DFT results

HgCd2Mg2SSe4 in Pm by PBE (remark: doubtful: it includes the strain energy of another functional's geometry) -> E_mix (ref. Cd4HgSSe4 and Mg4HgSSe4, both R3m) 0.920 meV per atom